First-principles data

BaLa2PdO5 [No. 127], (110) surface
functional: DFT-r2SCAN
surface energy: 1.27 J/m2

AgCdAlTe3 [No. 21]
functional: r²SCANh
volume: 32.0 Å³/atom

V3Mn4Al [No. 47], (112) surface
functional: r²SCAN+rVV10
work function: 4.65 eV

Nb3W2Mo4 [No. 164]
functional: DFT-r2SCAN
bulk modulus: 251 GPa

BaCaPb [No. 62]
functional: r²SCAN+rVV10
net magnetic moment: 0.00 μB/atom

Nb5Al [No. 65], (110) surface
functional: DFT-r2SCAN
work function: 4.17 eV

SrPtO3 [No. 63], temperature: 300, mass of: Sr, mass: 40.1
functional: Boltzmann equation in the hybrid HSE06, with Sr's mass set to 40.1
share of the lattice thermal conductivity that is tunnelling between modes at 300 K by the Boltzmann equation in HSE06, with one element's mass changed: 0.59 %
share of the heat-carrying phonons' scattering that is by four-phonon collisions at 300 K by the Boltzmann equation in HSE06, with one element's mass changed: 3.9 %
free path beyond which half of the heat is carried at 300 K by the Boltzmann equation in HSE06, with one element's mass changed: 57.4 nm
lattice thermal conductivity along a at 300 K by the Boltzmann equation in HSE06, with one element's mass changed: 56.92 W/(m K)
lattice thermal conductivity along b at 300 K by the Boltzmann equation in HSE06, with one element's mass changed: 12.65 W/(m K)
lattice thermal conductivity along c at 300 K by the Boltzmann equation in HSE06, with one element's mass changed: 23.68 W/(m K)

BaPtGaSn2 [I4mm], (110) surface
functional: DFT-r2SCAN
work function: 3.31 eV